First-principles data

tetragonal LiYO2 was studied in DFT-r2SCAN, where its magnetic moment equals 0.00 μB/atom.
Ir3Be2Si [P-3m1] was studied in anisotropic Eliashberg theory in r²SCAN, where its superconducting temperature by anisotropic Eliashberg theory in r2SCAN equals 0.0 K.
Within PBEsol, Reuss's bound at 300 K, Li2AgCl3 [P-3m1] is found to have a Reuss bulk modulus at 300 K by PBEsol of 32.5 GPa.
Within DFT-r2SCAN, InSnO3 [P-31m] is found to have a density of 5.47 g/cm³, an energy above competing phases of 77 meV/atom and a cohesive energy of 4.53 eV/atom.
Within DFT-r2SCAN, Ti2SnO5 [P21/c] is found to have a volume of 12.9 Å³/atom.
Within Boltzmann equation in PET-OMat, on a structure that the potential relaxed and DFT didn't, LuAcO3 [Pnma] (temperature: 300) is found to have a mean lattice thermal conductivity at 300 K by the Boltzmann equation in a learned potential of 3.14 W/(m K), a lattice thermal conductivity in its best direction at 300 K by the Boltzmann equation in a learned potential of 3.47 W/(m K), a lattice thermal conductivity in its worst direction at 300 K by the Boltzmann equation in a learned potential of 2.59 W/(m K), a ratio of the best direction's lattice thermal conductivity to the worst's at 300 K by the Boltzmann equation in a learned potential of 1.34, a mean lattice thermal conductivity with one isotope of each element at 300 K by the Boltzmann equation in a learned potential of 3.14 W/(m K) and a mean width of the phonons, as a share of their frequency, at 300 K by the Boltzmann equation in a learned potential of 3.7 %.
SnSiN2 [Cmce] was studied in r²SCAN, averaged at 300 K, where its mean hole mass equals 1.13 mₑ.
LiCaCl3 [C2/m] (temperature: 300) was studied in Boltzmann equation in r²SCAN, where its mean lattice thermal conductivity in r2SCAN at 300 K equals 1.76 W/(m K).
LaTe2O5Cl [P-1] was studied in r²SCAN+rVV10, where its lowest optical vibration at Γ equals 30 cm⁻¹, its highest vibration at Γ, with the longitudinal shift equals 786 cm⁻¹ and its least principal static permittivity equals 7.89.
Within DFT-r2SCAN, NbOs3 [Pm-3m] is found to have a formation energy of -0.09 eV/atom.
In experiments on Li2O (Fm-3m), the formation enthalpy is -599.1 kJ/mol, or -2.07 eV/atom (anti-CaF2 type). Li2O [Fm-3m] was studied in DFT-r2SCAN, where its formation energy equals -1.98 eV/atom.
ZrRuRhSn [F-43m] was studied in DFT-r2SCAN, where its theoretical band gap equals 0.00 eV.